Calculated properties

SrZn2P2 (P-3m1), point defect Cu_Zn, substituted fraction x = 1/12 by LDA (remark: doubtful: it includes the strain energy of another functional's geometry) => ΔE_sub 0.6 eV
Cu2HfSe3 (P-1), point defect I_Se (next to 3 Cu and 3 Hf), substituted fraction x = 1/12 by HSE06 (remark: doubtful: it includes the strain energy of another functional's geometry) => ΔE_sub 1.9 eV
Au5Sn (R32), point defect Li_Au (next to 10 Au and 2 Sn), substituted fraction x = 1/20 by PBEsol => ΔE_sub -1.3 eV
BaSrZnAl (R3m), point defect La_Sr, substituted fraction x = 1/7 by HSE06 => ΔE_sub 0.0 eV